First-principles data

Compound	Space group	Case	Functional	Remark	Result
Cd1 Cs1 Gd1 Te3	Cmcm	at 300 K	r2SCAN+rVV10	-	lattice component of thermal conductivity (κl) 1.0 W/(m K); κ_lat without phonon-isotope scattering 1.0 W/(m K); lattice thermal conductivity at a grain size of 100 nm 0.81 W/(m K); thermal diffusivity α (lattice only) 0.92 mm²/s; volumetric heat capacity at constant volume 1.09 MJ/(m³ K); heat-capacity-weighted mean anharmonic linewidth relative to frequency (%) 2.2
La1 O6 Pd1 Sb1	P312	at 300 K	r²SCAN	-	lattice component of thermal conductivity (κl) 9.0 W/(m K); κ_lat without phonon-isotope scattering 9.0 W/(m K); lattice thermal conductivity at a grain size of 100 nm 6.1 W/(m K); thermal diffusivity α (lattice only) 4.0 mm²/s; volumetric heat capacity at constant volume 2.26 MJ/(m³ K); heat-capacity-weighted mean anharmonic linewidth relative to frequency (%) 0.84
Cs1 Mg1 Sb1	P4/nmm	at 300 K	r2SCAN+rVV10	-	κ_lat (a axis) 3.0 W/(m K); lattice thermal conductivity along the b axis 3.0 W/(m K); lattice thermal conductivity κl in the c direction 1.0 W/(m K)
P2 Pd3 S2 Se6	P-3m1	at 600 K	r2SCAN+rVV10	-	κ_lat (a axis) 0.88 W/(m K); lattice thermal conductivity along the b axis 0.88 W/(m K); lattice thermal conductivity κl in the c direction 0.71 W/(m K)
Ag2CdO4	I41/amd	at 600 K	r²SCAN	-	lattice component of thermal conductivity (κl) 6.1 W/(m K); κ_lat without phonon-isotope scattering 6.1 W/(m K); lattice thermal conductivity at a grain size of 100 nm 5.3 W/(m K); thermal diffusivity α (lattice only) 2.2 mm²/s; volumetric heat capacity at constant volume 2.71 MJ/(m³ K); heat-capacity-weighted mean anharmonic linewidth relative to frequency (%) 4.5
O7 P2 Te1	P-1	at 300 K	r2SCAN+rVV10	-	κ_lat (a axis) 2.4 W/(m K); lattice thermal conductivity along the b axis 2.6 W/(m K); lattice thermal conductivity κl in the c direction 1.8 W/(m K)
Tl4ThTe4	C2/m	at 300 K	r2SCAN+rVV10	-	lattice component of thermal conductivity (κl) 0.44 W/(m K); κ_lat without phonon-isotope scattering 0.44 W/(m K); lattice thermal conductivity at a grain size of 100 nm 0.37 W/(m K); thermal diffusivity α (lattice only) 0.39 mm²/s; volumetric heat capacity at constant volume 1.13 MJ/(m³ K); heat-capacity-weighted mean anharmonic linewidth relative to frequency (%) 5.5
Ni2GeO4	Fd-3m	at 600 K	r2SCAN+U	-	lattice component of thermal conductivity (κl) 16 W/(m K); κ_lat without phonon-isotope scattering 17 W/(m K); lattice thermal conductivity at a grain size of 100 nm 9.3 W/(m K); thermal diffusivity α (lattice only) 4.3 mm²/s; volumetric heat capacity at constant volume 3.81 MJ/(m³ K); heat-capacity-weighted mean anharmonic linewidth relative to frequency (%) 2.2
SrAl2Te4	I422	at 300 K	r2SCAN+rVV10	-	κ_lat (a axis) 1.1 W/(m K); lattice thermal conductivity along the b axis 1.1 W/(m K); lattice thermal conductivity κl in the c direction 3.0 W/(m K)
Ca1 Cu2 O6 Sr3	Cm	at 600 K	r²SCAN	-	lattice component of thermal conductivity (κl) 2.9 W/(m K); κ_lat without phonon-isotope scattering 2.9 W/(m K); lattice thermal conductivity at a grain size of 100 nm 2.4 W/(m K); thermal diffusivity α (lattice only) 1.0 mm²/s; volumetric heat capacity at constant volume 2.84 MJ/(m³ K); heat-capacity-weighted mean anharmonic linewidth relative to frequency (%) 5.8
Ca2 P2 Sr1	P-3m1	at 300 K	r2SCAN+rVV10	-	κ_lat (a axis) 4.8 W/(m K); lattice thermal conductivity along the b axis 4.8 W/(m K); lattice thermal conductivity κl in the c direction 4.1 W/(m K)
Pt8 Ti1	I4/mmm	at 600 K	r²SCAN	metallic, and in good metals electrons carry most of the heat; by r2SCAN, their part is 60 W/(m K) at 300 K; the lattice part leaves out scattering by electrons, so may be too high	lattice component of thermal conductivity (κl) 2.6 W/(m K); κ_lat without phonon-isotope scattering 2.6 W/(m K); lattice thermal conductivity at a grain size of 100 nm 2.2 W/(m K); thermal diffusivity α (lattice only) 0.96 mm²/s; volumetric heat capacity at constant volume 2.71 MJ/(m³ K); heat-capacity-weighted mean anharmonic linewidth relative to frequency (%) 2.8